Computed values

With r2SCAN+U, we obtain for Ba7Mn8V2O10F23 [Cmmm] a magnetisation of 0.27 T and a spin polarisation at Fermi level of 100 %.

With r2SCAN+U, we obtain for Fr2Cu3CoF12 [C2/m, monoclinic] a magnetisation of 0.085 T and a spin polarisation at Fermi level of 100 %.

With r2SCAN+rVV10, we obtain for BaSrMgRh [R3m, rhombohedral] a magnetisation of 0.044 T and a spin polarisation at Fermi level of -15 %.

With r2SCAN+U, we obtain for Ra3Mn2IrO9 [R-3m, rhombohedral] a magnetisation of 0.27 T and a spin polarisation at Fermi level of 100 %.

With r2SCAN, we obtain for VFe2Rh5 [Pbam, orthorhombic] a magnetisation of 0.97 T and a spin polarisation at Fermi level of -33 %.

Calculations on VMn2Ga5 [I4/mmm, tetragonal] with r2SCAN yield a magnetisation of 0.45 T and a spin polarisation at Fermi level of -29 %.

Calculations on CuMnS2 [P-4m2, tetragonal] with r2SCAN yield a magnetisation of 0.62 T and a spin polarisation at Fermi level of 100 %.

With r2SCAN, we obtain for GdAuSi [P6_3/mmc, hexagonal] a magnetisation of 1.33 T and a spin polarisation at Fermi level of 47 %.

With r2SCAN+U, we obtain for Cs2LiMo3F12 [R-3m, rhombohedral] a magnetisation of 0.34 T.

Calculations on RbLiNpBr6 [P-31c, trigonal] with r2SCAN+U yield a magnetisation of 0.10 T.

Calculations on KMnBr5 [P-1, triclinic] with r2SCAN+U+rVV10 yield a magnetisation of 0.22 T.

With r2SCAN, we obtain for WMo14Cr [P4/mmm] a magnetisation of 0.028 T and a spin polarisation at Fermi level of 0.0 %.